Calculated properties

crystal; symmetry; case; method; remark; electron affinity χ [eV]
MgS2; Pa-3; (001) surface, 12.1 Å thick; HSE; -; 2.63
MnPt2Se6; -; neutral Pt-site vacancy in a sheet, 27-atom host supercell; r2SCAN+rVV10; doubtful; 4.95
Cs2AuH5; I4mm; (100) surface, 12.4 Å film; r²SCAN; -; 1.48
AuBiO2; P21/m; (010) surface, 10.9 Å thick; GGA-PBEsol; -; 3.71
In6PSb5; C2/m; (110) surface, 7.9 Å thick; GGA-PBEsol; -; 4.06
LiSb3O4Cl2; Amm2; (110) surface, 7.5 Å thick; r2SCAN+rVV10; -; 3.16
PbCdSn2Te4; C2/m; (010) surface, 6.6 Å thick; HSE; -; 4.27
CaSiN2; I-42d; (110) surface, 7.4 Å film; MS1; -; 1.42
CsCuSe; Cmcm; (100) surface, 10.9 Å thick; mBEEF; -; 1.15
SnGeSi4; I-4m2; (100) surface, hydrogen-terminated film, 6.0 Å thick; r²SCAN; -; 3.37
LiCaCoH6; F-43m; (110) surface, 7.1 Å film; LDA; -; 3.36
CrAsTe; Pca21; (100) surface, 12.6 Å thick; r²SCAN; -; 4.80
Bi2O2BrI; -; ultrathin sheet; r²SCAN; doubtful; 4.88
Al5PSb4; R3m; (11-20) surface, 4.3 Å film; r²SCAN; -; 3.66
CaAuSb; -; film, in (10-10) orientation,, film thickness ~8 Å; HSE; doubtful: this k-mesh is coarse for a metal; 3.91
KLiZnTe2; C2/m; (110) surface, 8.3 Å film; N12-SX; -; 1.99